First-principles data

r2SCAN+rVV10 predicts that monoclinic (P21/c) Hf0.5Zr0.5O2 (clamped to the polar phase's (111) plane at -1% biaxial strain, in its own lowest orientation, one quasi-random Hf16Zr16O64 cell) (remark: the monoclinic phase is strongly distorted) has a mean Born dynamical charge of Hf of 5.23 e, a mean Born dynamical charge of Zr of 5.29 e and a mean Born dynamical charge of O of -2.63 e.